Computed values

Task: estimate the HSE06 result for cadmium replacing hafnium (Cd_{Hf}) in m-HfO₂ (charge -1, spin 1/2, about C1 symmetry, nucleus: Hf with 7 O at 2.08 to 2.16 Å, 2.08 Å from the atom with the most spin) (remark: this charge is never the stable one).
Answer: net spin on the atom (in its Voronoi cell) -0.016 electrons, net s spin on the atom (in its PAW sphere) -0.001 electrons, net p spin on the atom (in its PAW sphere) -0.001 electrons and net d spin on the atom (in its PAW sphere) -0.016 electrons

Task: estimate the HSE06 result for an O vacancy near the interface of orthorhombic Hf₀.₅Zr₀.₅O₂(100) on amorphous Al₂O₃ (2.1 Å into the orthorhombic Hf₀.₅Zr₀.₅O₂ layer from interface 1, coordinated by 2 Hf plus 1 Zr) (remark: one site in one model; a metastable level; this method missed its lab check).
Answer: transition level above valence band of orthorhombic Hf0.5Zr0.5O2 (0/-1) 5.51 eV, transition level below conduction band of orthorhombic Hf0.5Zr0.5O2 (0/-1) 0.05 eV, transition level above valence band of amorphous Al2O3 (0/-1) 5.22 eV, transition level below conduction band of amorphous Al2O3 (0/-1) 0.21 eV, transition level above valence band of orthorhombic Hf0.5Zr0.5O2 (-1/-2) 5.15 eV and transition level below conduction band of orthorhombic Hf0.5Zr0.5O2 (-1/-2) 0.42 eV

Q: What does HSE06 on r2SCAN+rVV10 geometries give for HfO₂ with the monoclinic P21/c structure, Ag acceptors on 6.25% of the cation sublattice, O-site vacancies (4.69%) providing charge compensation (unstressed, disorder represented by a single Hf₃₀Ag₂O₆₁ quasirandom cell) (remark: not checked against measurements)?
A: The energy relative to the polar Pca21 phase is -60.8 meV per formula unit.

Task: estimate the RPBE result for a supported Pd_2 cluster on bare RuO₂(110) (lowest-energy geometry found, no chemical reaction with the support) (remark: the same calculation in r2SCAN+rVV10 missed its lab check; the slab's magnetism may be an artefact).
Answer: binding energy per atom against isolated adatoms (positive if bound) 0.22 eV, energy to detach one atom as an isolated adatom 0.44 eV and binding energy per atom against free atoms (positive if bound) 1.84 eV

Q: What does ωB97M-V without VV10//ωB97X-D3(BJ) give for gaseous Cr(CO)4(N2) (name: tetracarbonyl(dinitrogen)chromium) (remark: not checked against measurements)?
A: The mean static electronic polarizability is 17.0 Å³.

Task: estimate the G0W0 from r2SCAN + r2SCAN+rVV10 relaxation energies result for the tungsten interstitial (Wᵢ) in cristobalite-like GeSe₂ (space group I4̄2d, No. 122) (remark: a lower state may be missing; spin-orbit coupling matters here, and is left out; less sure for a partly filled d or f shell; not converged with the cell's size; not checked against measurements).
Answer: transition level above valence band (+1/0) 1.39 eV and transition level above valence band (-2/-3) 2.31 eV

Q: What does HISS give for an interface-near V_Ge in pseudomorphically strained Ge on Si(001) (8.0 Å from interface 1 into the Ge, bonded to 4 Ge atoms) (remark: one site in one model; the same calculation in HSE06 missed its lab check)?
A: The effective correlation energy U (charge -1) is 0.27 eV.

Q: What does rev-vdW-DF2 give for Ni(NO) adsorbed on the Al-terminated Ni₂Al₃(101̄1) surface (remark: this method missed its lab check; a ligand is bound by another atom than usual; some starts fell apart, so it may be short-lived)?
A: The formation energy (against Ni(s), NH3(g), H2O(g) and H2(g)) is 1.04 eV.

Q: What does optB86b-vdW on r2SCAN geometries give for vanadium replacing titanium in TiC (space group Fm3̄m, No. 225) (element-rich limits at μi = μi(pure element) or where a vacancy formation energy reaches zero, other compounds neglected) (remark: not checked against measurements)?
A: The solution energy (Ti-rich, V from bulk V) is -0.35 eV and the solution energy (C-rich, V from bulk V) is -1.22 eV.

Q: What does r2SCAN with HSE06 band edges give for nitrogen replacing oxygen (N_{O}) in WO₃ (space group P2₁/c, No. 14) (Wyckoff site 4e with 2 W neighbors at an average distance of 1.97 Å, under the growth conditions most favorable to the defect, Δμ_N = -1.03 eV and Δμ_O = -2.3 eV relative to the elemental phases) (remark: not checked against measurements)?
A: The formation energy with Fermi level at valence band top (charge +7) is -5.46 eV, the formation energy with Fermi level at valence band top (charge +3) is -1.99 eV, the formation energy with Fermi level at valence band top (charge +2) is -0.34 eV, the formation energy with Fermi level at valence band top (charge +1) is 1.62 eV, the formation energy with Fermi level at valence band top (charge 0) is 3.23 eV and the formation energy with Fermi level at valence band top (charge -1) is 4.75 eV.

Task: estimate the r2SCAN+rVV10 result for the band of the antisymmetric Si-C stretch of CH3 bonded to Si (mixed with the skeletal bend at Si bonded to two C and two O; rock of CH3 bonded to Si; one mode per cell) at the reacting site after the step O-H* + SiMe3(OMe) → O-SiMe2(OMe)* + CH4 on amorphous SiO₂ with 4.1 OH/nm² (simulation cell of 1.5 nm²) (remark: one small patch, and a learned potential made the glass; the product may have lower forms).
Answer: mean length of the stretching bonds 1.844 Å, Cartesian force constant between the bond's two atoms (along the bond) 16.4 eV/Å² and share of the named motion in the band 59 %

Q: What does ωB97M-V//ωB97X-D3(BJ) give for the gas-phase dissociation SbMe2(OiPr)⁺ → SbMe(OiPr) + CH3⁺ (remark: not checked against measurements)?
A: The dissociation energy at 0 K is 4.25 eV.

Q: What does r2SCAN+rVV10//rev-vdW-DF2 give for Cl loss from adsorbed IrCl(CO)₃ to give Ir(CO)₃* and Cl* on the Al/Ir termination of IrAl(110) after preadsorption of 7.8 H atoms nm⁻² (A = 1.02 nm²) (remark: the same calculation in rev-vdW-DF2 missed its lab check on clean surfaces' barriers)?
A: The energy of the transition state relative to the gas-phase reactant is -3.41 eV.

Q: What does DD-r2SCAN give for a pair made of a substitutional antimony impurity and the carbon interstitial (Sb_{Si}–Cᵢ) in diamond cubic Si (net spin moment: 1 μB for charge 0, 0 μB for charge -1) (remark: such values missed their lab check)?
A: The vertical photoionization energy (electron release from charge -1) is 0.28 eV and the vertical emission energy if radiative (hole capture at charge -1) is 0.87 eV.

Task: estimate the optB88-vdW//rev-vdW-DF2 result for CH₃CH(CH₃)OH* → CH₃C(CH₃)OH* + H* on Ir(111) already carrying 2.9 × 10¹⁴ PF₃/cm² (A = 1.03 nm²) (remark: the same calculation in rev-vdW-DF2 missed its lab check on clean surfaces' barriers).
Answer: activation barrier from the adsorbed reactant 0.79 eV and energy of the transition state less that on the clean surface, both relative to the gas -0.24 eV

Task: estimate the rev-vdW-DF2 result for Pt(CH3)3Cp adsorbed on Si-terminated PtSi(011) (axes b < a < c) precovered with 15.8 Si per nm² (A = 1.58 nm²) (remark: this method missed its lab check on clean surfaces; the search may have missed a lower arrangement of the layer; it binds differently on the clean surface).
Answer: change in adsorption energy from the clean surface (positive if weaker) 0.20 eV

Task: estimate the r2SCAN on r2SCAN+rVV10 geometries result for the adsorbed product of the step O-H* + AlMe2(OiPr) → O-AlMe(OiPr)* + CH4 on hydroxylated anatase TiO₂ (001) facet with 4.7 singly coordinated OH groups per nm² (adsorbed at a surface density of 0.78 × 10¹⁴ per cm²) (remark: the real surface's full reconstruction is left out; the product may have lower forms).
Answer: shift of the vacuum level by the adsorbate (relative to the adsorbate-free surface) -0.25 eV

Task: estimate the r2SCAN + T-matrix and Boltzmann transport result for V on C's site in 3C-SiC (space group F-43m) (charge +1, 2 unpaired electrons, V relaxed off the site, like an interstitial beside a vacancy, no free-carrier scattering) (remark: this method missed its lab check on dopants that give free carriers; the defect's scattering is probably a little low; leaves out scattering by the defect's spin or reorientation; may not be converged in the phonon mesh).
Answer: lattice thermal conductivity at 300 K (1e17 defects/cm³) 501 W/(m K), lattice thermal conductivity at 300 K (1e18 defects/cm³) 471 W/(m K), lattice thermal conductivity at 300 K (1e19 defects/cm³) 346 W/(m K) and lattice thermal conductivity at 300 K (1e20 defects/cm³) 167 W/(m K)

Task: estimate the r2SCAN ΔSCF on r2SCAN+rVV10 geometries result for a surface O atom (bonded to O and 4 La; 2.2 Å below the adsorbate-free surface's top heavy atom) beside reacted F2 (split into 2 × F (on La)) on bare h-La₂O₃(0001) (adsorbed at a surface density of 0.83 × 10¹⁴ per cm²) (remark: its lab check passed, but had no case like this; the substrate's O line converged slowly; other products may be lower; a little less sure, as it converged slowly).
Answer: core-level O 1s binding-energy shift (relative to the substrate's own line) 3.04 eV and final-state (screening) part of the O 1s shift (relative to the substrate's own line) 0.40 eV

Q: What does RPBE on r2SCAN geometries give for vacancy-mediated migration of nickel in IrSi (space group Pnma, No. 62) (replacing iridium, paired with an iridium vacancy, b the shortest and c the longest axis) (remark: the same calculation in r2SCAN missed its lab check; an upper bound)?
A: The activation energy of diffusion at a fixed vacancy concentration is 2.72 eV.

Q: What does r2SCAN+rVV10//rev-vdW-DF2 give for the reaction CH3CHCH* → CH3CCH* + H* on Ni/Si-terminated NiSi(010) (axes b < a < c) (remark: not checked against measurements)?
A: The reaction energy (each species adsorbed separately) is -0.22 eV.

Q: What does rev-vdW-DF2 give for vanadium on Mo's site beside O on Te's site in free-standing monolayer 2H-MoTe2 (remark: a lower bound, as the guest's own compounds aren't counted; not checked against measurements)?
A: The formation energy when neutral (Mo-rich, with V from bcc V and O from O2 gas) is -2.32 eV and the formation energy when neutral (Te-rich, with V from bcc V and O from O2 gas) is -2.59 eV.

Q: What does LAK on r2SCAN geometries give for a Ga atom (bonded to 4 O; 2.43 Å from the defect) at an O vacancy holding two H (charge +2; as one H on metal and a hydroxyl; the missing O was bonded to 1 In, 2 Ga and 1 Zn; nearest metals Ga at 1.8 Å, Ga at 2.3 Å, In at 2.4 Å, Zn at 2.8 Å and Ga at 3.4 Å) in a-In–Ga–Zn–O with cation ratio In:Ga:Zn = 2:3:1 (remark: such values missed their lab check; a learned potential made the glass)?
A: The quadrupole coupling C_Q of ⁷¹Ga is 16.0 MHz.

Task: estimate the PBEsol on HSE06 geometries result for a pair made of a gallium-on-arsenic antisite and a gallium-on-arsenic antisite (Ga_{As}–Ga_{As}) in zincblende GaAs (charge +1, spin 1/2, about Cs symmetry, nucleus: Ga with 4 Ga at 2.56 to 2.91 Å, part of the defect and with the most spin) (remark: the ground state is unsure; the isotropic part lacks core polarization).
Answer: isotropic ⁶⁹Ga hyperfine coupling a -53.0 MHz and axial ⁶⁹Ga hyperfine coupling b (A∥ = a + 2b) 60.4 MHz

Task: estimate the HSE06 result for a pair made of chlorine replacing oxygen and zirconium replacing aluminum (Cl_{O}–Zr_{Al}) in corundum (Al₂O₃) (charge +1, spin 1/2, about C1 symmetry, nucleus: O with 3 Al at 1.83 to 1.95 Å and 1 Zr at 2.09 Å, 2.09 Å from the atom with the most spin).
Answer: principal ¹⁷O hyperfine value (smallest in size) 0.56 MHz, principal ¹⁷O hyperfine value (middle in size) 1.05 MHz, principal ¹⁷O hyperfine value (largest in size) -16.1 MHz and core-polarization part of the isotropic ¹⁷O hyperfine coupling 2.96 MHz

Task: estimate the PBEsol on r2SCAN geometries result for vacancy-mediated migration of calcium in HfB₂ (space group P6/mmm, No. 191) (substitutional on the Hf site, paired with V_Hf) (remark: not checked against measurements; may not be converged with the cell's size).
Answer: solute-vacancy binding energy (positive if they attract) -0.39 eV

Task: estimate the HSE06 ΔSCF on r2SCAN+rVV10 geometries result for an F atom (bonded to C; one of 5 alike) of intact adsorbed hexafluoroacetylacetone (enol) on pristine (1̄11) facet of m-ZrO₂ (adsorbed at a surface density of 0.75 × 10¹⁴ per cm²) (remark: not checked against measurements; at best metastable, as a reacted form is lower).
Answer: core-level F 1s binding-energy shift (relative to F bonded to C in gaseous Hhfac, a mean over 5 such atoms) -1.39 eV

Task: estimate the PBEsol (partly with r2SCAN force constants) + T-matrix and Boltzmann transport result for yttrium replacing indium (Y_{In}) in wurtzite InN (space group P6₃mc, No. 186) (isotropic average, with 1e20 neutral defects per cm³) (remark: the same calculation in r2SCAN missed its lab check; the host's gap nearly or wholly closes in this functional).
Answer: reduction of the lattice thermal conductivity at 300 K 25 % and added thermal resistivity at 300 K 3.0 m K/kW

Task: estimate the r²SCAN result for O substituting for As at the Al core of a 30° Shockley partial in AlAs (space group F4̄3m, No. 216) (Burgers vector 1/6⟨112⟩, line along ⟨110⟩, glide plane (111), core structure: glide set, with its core atoms paired along the line, one defect per 16.1 Å of line) (remark: this method missed its lab check in Si; includes the potential of a charged line, which depends on the cell).
Answer: binding energy to the dislocation (positive if they attract, charge +1) 1.11 eV and binding energy to the dislocation (positive if they attract, charge -1) 1.05 eV

Q: What does PBEsol give for InP (space group P6₃mc, No. 186) (wurtzite, uniaxial tension along [21̄1̄0], all other stress components relaxed) (remark: not checked against measurements)?
A: The engineering tensile strain at the peak stress is 22.5 %.

Q: What does HISS give for an O vacancy near the interface in HfO₂/SiO₂/Si(001) (a-HfO₂ region, 3.6 Å from interface 3 (second interface of SiO₂ with HfO₂), 3-fold coordinated to Hf) (remark: one site in one model; not converged with the cell's size; a lower structure may be missing; the same calculation in HSE06 missed its lab check)?
A: The transition level above valence band of Si (+2/0) is 0.70 eV.

Task: estimate the PBEsol in Quantum ESPRESSO on r2SCAN+rVV10 geometries result for a free-standing (101) film of 3 cation layers cut from rutile (P42/mnm) SnO2 (bare) (remark: not checked against measurements).
Answer: surface energy (mean of both faces) 1.57 J/m2